Computed values

transition-state theory on PBEsol with r2SCAN+rVV10's prefactor run on yttrium adatom on tungsten (100) (remark: the same calculation in r2SCAN+rVV10 missed its lab check on barriers) finished: rate per path of hopping in the easiest direction (25 °C) = 0.0074 s⁻¹, rate per path of hopping in the easiest direction (100 °C) = 6.4 s⁻¹, rate per path of hopping in the easiest direction (250 °C) = 14000 s⁻¹, rate per path of hopping in the easiest direction (400 °C) = 1e+06 s⁻¹
binary-encounter-Bethe (BEB) theory on G0W0 levels//ωB97X-D3(BJ) run on gaseous PH2(vinyl), name: vinylphosphine (remark: not checked against measurements) finished: total electron-impact ionization cross section at 10 eV = 0.0144 Å², total electron-impact ionization cross section at 12 eV = 0.580 Å², total electron-impact ionization cross section at 15 eV = 1.80 Å², total electron-impact ionization cross section at 20 eV = 4.09 Å², total electron-impact ionization cross section at 30 eV = 7.27 Å², total electron-impact ionization cross section at 50 eV = 9.51 Å²
DD-PBE0 on HSE06 geometries run on ordered Hf0.5Zr0.5O2 [Pc], pair made of N incorporated on the O sublattice and C incorporated on the O sublattice, polar orthorhombic phase, Hf and Zr in alternate (001) planes, charge 0, spin 1/2, on the O site with 2 Hf and 2 Zr at a mean 2.19 Å and the O site with 2 Hf and 2 Zr at a mean 2.19 Å, about C1 symmetry, nucleus: Zr with 6 O at 2.01 to 2.77 Å, 1 N at 2.17 Å and 1 C at 2.20 Å, 2.2 Å from the atom with the most spin finished: quadrupole coupling eQVzz/h of ⁹¹Zr = 64.4 MHz, net spin on the atom (in its Voronoi cell) = 0.007 electrons
HISS run on an N dangling bond (backed by three Ga) with added F near the interface of Si3N4 on the polar faces of Al0.25Ga0.75N, 1.0 Å into the Al0.25Ga0.75N from interface 2, the N face, (000-1), of Al0.25Ga0.75N against Si3N4 (remark: one site in one model; a lower structure may be missing; the passivant doesn't stay bonded at the defect; the defect moves or rebonds away from this site; its depth differs with its charge; the same calculation in HSE06 missed its lab check) finished: transition level above valence band of Al0.25Ga0.75N (-1/-2) = 2.53 eV
ωB97M-V//ωB97X-D3(BJ) run on the gas-phase ligand exchange GeH4 + Al(C2H5)3 → GeH3CH2CH3 + AlH(C2H5)2 finished: Eckart tunneling factor at the highest transition state (100 °C) = 1.1, Eckart tunneling factor at the highest transition state (200 °C) = 1, Eckart tunneling factor at the highest transition state (300 °C) = 1, Eckart tunneling factor at the highest transition state (400 °C) = 1
DFT-r2SCAN run on cuprite (Cu2O), pair made of Zn incorporated on the Cu sublattice and Cl incorporated on the O sublattice, q = 0 finished: Bader charge of Cu (mean over 2 atoms 1.8 Å from the defect's centre) = 0.34 e, Bader charge of Cu (one atom 2.4 Å from the defect's centre) = 0.44 e, Bader charge of Cu (one atom 3.3 Å from the defect's centre) = 0.55 e, Bader charge of Cu (mean over 2 atoms 3.4 Å from the defect's centre) = 0.56 e, Bader charge of Cu (one atom 3.5 Å from the defect's centre) = 0.56 e, Bader charge of O (one atom 3.5 Å from the defect's centre) = -1.14 e
DFT-r2SCAN run on a-In-Zn-O (cation ratio In:Zn = 1:5), O atom (bonded to 1 In and 3 Zn; 3.66 Å from the defect) at interstitial H (charge -1; as a hydroxyl; nearest metals Zn at 2.3 Å, Zn at 2.5 Å, Zn at 2.5 Å, Zn at 2.5 Å and In at 2.8 Å) (remark: not checked against measurements; a learned potential made the glass; it may ionize in a larger cell; metals trap two of the electrons, and in HSE06 such forms are almost never as stable as charge +1; includes a lasting rearrangement of the glass; without the cell's charged background, about 0.2 eV higher per unit of positive charge; with the core hole its sign may differ) finished: initial-state O 1s binding-energy shift (relative to its element's mean in the defect-free film) = -0.51 eV, initial-state O 1s binding-energy shift (relative to the same atom without the defect) = -0.24 eV
ωB97M-V//ωB97X-D3(BJ) run on gas-phase dissociative ionization e⁻ + Co(CO)2(NO)(SMe2) → Co(CO)2(NO) + Me2S⁺ + 2 e⁻ (remark: not checked against measurements; spin-contaminated) finished: thermochemical threshold energy at 0 K = 9.62 eV
PBEsol on r2SCAN geometries run on Ru2Al3 [I4/mmm], dissolved Be, rich limits set by the pure elements or spontaneous vacancies, ignoring other compounds (remark: the same calculation in r2SCAN missed its lab check) finished: equilibrium activation energy of diffusion by Ru vacancies, from its most stable site (Ru-rich) = 7.25 eV, equilibrium activation energy of diffusion by Al vacancies, from its most stable site (Ru-rich) = 2.98 eV, equilibrium activation energy of diffusion by Ru vacancies, from its most stable site (Al-rich) = 3.48 eV, equilibrium activation energy of diffusion by Al vacancies, from its most stable site (Al-rich) = 4.79 eV
LAK on r2SCAN geometries run on amorphous Ga-Zn oxide (Ga:Zn = 2:1), O atom (of those within 4 Å) whose 1s level changes most at an O vacancy holding one H (charge -1; with two electrons trapped on metals) (remark: such values missed their lab check; a learned potential made the glass; some sites may ionize in a larger cell; some sites include a lasting rearrangement of the glass) finished: size of the quadrupole coupling C_Q of ¹⁷O (mean over 26 sites) = 4.56 MHz, size of the quadrupole coupling C_Q of ¹⁷O (lowest of 26 sites) = 2.19 MHz, size of the quadrupole coupling C_Q of ¹⁷O (highest of 26 sites) = 5.77 MHz, scatter (1σ) of the size of the quadrupole coupling C_Q of ¹⁷O (over 26 sites) = 0.95 MHz, size of the quadrupole coupling C_Q of ¹⁷O (mean over the 11 sites where it's bonded to 2 Ga and 1 Zn) = 4.88 MHz, size of the quadrupole coupling C_Q of ¹⁷O (mean over the 3 sites where it's bonded to 2 Ga and 2 Zn) = 3.11 MHz
HSE06 on r2SCAN geometries run on amorphous In-Zn oxide (In:Zn = 1:1), O atom (bonded to 4 Zn at 1.96 to 2.04 Å), defect-free, quenched sample 7 (remark: such values missed their lab check; a learned potential made the glass) finished: quadrupole coupling C_Q of ¹⁷O = -2.08 MHz
r2SCAN+rVV10 run on a free-standing (010) film of 6 cation layers cut from polar orthorhombic (Pca21) HfO2, polar axis c, 2×1 cell, bare, doped with 1 La for Hf and 1 interstitial H per 53 Å² cell, dopants in the second cation layer at the face with the higher vacuum level before doping (remark: not checked against measurements) finished: solution energy (taking up hexagonal La2O3 and H2O and giving off monoclinic HfO2) = -0.978 eV per La, change on doping in the vacuum-level step (face with the higher vacuum level before doping minus face with the lower vacuum level before doping) = -0.02 eV